Computed values

1. a-InGaZnO4 cooled at a rate of 3 × 10¹² K/s, Ga atom (neighbours O at 1.79, 1.84 and 1.86 Å; nearest metal Ga at 3.03 Å; 2.0 Å from the defect) at an O vacancy (charge +1; the missing O was bonded to 1 In and 2 Ga; nearest metals Ga at 1.8 Å, Ga at 2.0 Å, In at 2.5 Å, In at 3.2 Å and Ga at 3.7 Å): LAK on r2SCAN geometries (remark: not checked against measurements; a learned potential made the glass; the isotropic part lacks core polarization; this form is never the stable one in HSE06) isotropic hyperfine coupling a_iso of gallium-69 512 MHz, principal ⁶⁹Ga hyperfine coupling constant of smallest magnitude 469 MHz, intermediate-magnitude principal value of the ⁶⁹Ga hyperfine tensor 471 MHz, largest-magnitude principal value of the ⁶⁹Ga hyperfine tensor 597 MHz